DFT results

formula	space group	system	theory	remark	initial-state S 2p binding-energy shift from the perfect crystal (mean over 4 atoms 4.1 Å from the defect's centre) [eV]	initial-state S 2p binding-energy shift from the perfect crystal (mean over 2 atoms 4.6 Å from the defect's centre) [eV]
2H-WS2	P63/mmc	Cl on S's site next to Mo on W's site, 2H polytype, at the measured lattice, charge +1	r²SCAN	such values missed their lab check, which had only other elements	0.47	0.49